r2SCAN meta-GGA gives Ir1 Mo2 Rh1 in P4/mmm (+2.4% biaxial strain in the (001) plane, other dimensions held) a DOS near E_F (about ±0.2 eV) of 0.509 states/eV per atom, an average Fermi velocity of 6.944 10⁵ m/s, a strain energy E_s of 34.97 meV/atom and a mean biaxial stress (tension positive) of 15.22 GPa.
HSEsol gives Cu3PtNi2 in P3m1 a DOS near E_F (about ±0.2 eV) of 0.249 states/eV per atom, a spin polarisation of the electronic states near the Fermi level of -8.87 % and a highest spin magnetic moment among all atomic sites of 1.084 μB.